compound	space group	system	functional	result	expt.
Sr2CaNi7B2	#166	-	r2SCAN	Sr 4d contribution to N(EF) in states per eV per Sr atom 0.20; Ca 3d contribution to N(EF) in states per eV per Ca atom 0.069; Ni 3d contribution to N(EF) in states per eV per Ni atom 0.17; B 2p contribution to N(EF) in states per eV per B atom 0.17	-
HfZrO	#156	-	r2SCAN	stiffness matrix element C11 323 GPa; stiffness matrix element C12 98.5 GPa; stiffness matrix element C13 119 GPa; stiffness matrix element C33 302 GPa; stiffness matrix element C44 111 GPa; stiffness matrix element C14 -29.6 GPa	-
BaMnRhO6	P312	-	r2SCAN shifted to the HSE06 gap	static refractive index n(0) 2.86; ε_inf 8.19; refractive index at 589 nm 2.77; optical birefringence (λ → ∞) 0.444; birefringence at a wavelength of 589 nm 0.333; direct absorption edge (α = 1 μm⁻¹) 1.24 eV	-
Rh5Ga2Si	#55	-	r2SCAN	real dielectric function ε1(633 nm) 1.2; imaginary part of the relative permittivity at 633 nm 31	-
C14H12Cl2O2	P-1	-	r2SCAN+rVV10 shifted to the HSE06 gap	real part of the refractive index at 589 nm with the electric field 39° off the a axis 1.57; 589 nm refractive index for polarization 22° off the c-axis 2.04; index of refraction at 589 nm along a principal axis tilted 26° from b 2.24	-
Eu3Sb5O12	#217	-	r2SCAN shifted to the HSE06 gap	direct absorption coefficient at 589 nm 0.00 per μm; maximum theoretical PV efficiency for a 0.5-micrometer-thick absorber (direct absorption only) 16.0 %	-
C19H14O2S3	P-1	-	r2SCAN+rVV10	average Bader volume of C 10.5 Å3; average Bader volume of H 6.4 Å3; average Bader volume of O 17.6 Å3; average Bader volume of S 25.1 Å3	-
La4CoSnSb	Cmcm	-	r2SCAN	DOS at the Fermi level (SOC included) 0.47 per eV per atom	-
RuO3	P6322	99Ru Mössbauer spectrum	r2SCAN	Ru isomer shift relative to Ru metal 0.27 mm/s; Ru quadrupole coupling constant 0.04 mm/s; EFG Vzz (Ru) 0.58 ×10²¹ V/m²; quadrupole asymmetry parameter for ruthenium 0.00	-
KLuNiO3	Cmcm	-	r2SCAN+U	calculated minimum vertical gap between the valence and conduction bands 2.34 eV	-
CaCr2F12	P-1	-	r2SCAN+U+rVV10	stiffness matrix element C44 14.7 GPa; stiffness matrix element C55 17.3 GPa; stiffness matrix element C66 7.5 GPa; stiffness matrix element C14 -2.7 GPa; stiffness matrix element C15 0.7 GPa; stiffness matrix element C16 -2.3 GPa	-
ZnSO4 (zinc sulfate)	#82	-	r2SCAN shifted to the HSE06 gap	ordinary refractive index at 589 nm 1.55; c-axis refractive index at 589 nm 1.54	ZnSO4 (Pnma): refractive index = 1.658 (298 K); ZnSO4 (zincosite): refractive index = 1.669 (at 589 nm, single value)
LiPd6Be5	#71	-	r2SCAN	nearest-neighbour bond length d(Pd–Be) 2.43 Å; nearest-neighbour bond length d(Li–Pd) 2.47 Å	-
Cs2RbAs2Cl9	#164	-	r2SCAN+rVV10 shifted to the HSE06 gap	static refractive index n(0) 2.04; ε_inf 4.15; refractive index at 589 nm 2.16; optical birefringence (λ → ∞) 0.003; birefringence at a wavelength of 589 nm 0.004; Abbe value 10	-
Sc2Pd9Ag	#123	-	r2SCAN	volume per atom 16 Å3/atom	-
CdPdBr5	#15	-	r2SCAN+rVV10	spectral width of the indefinite-permittivity range 1.09 eV; average interband ε₂ between 800 and 2500 nm 1.6	-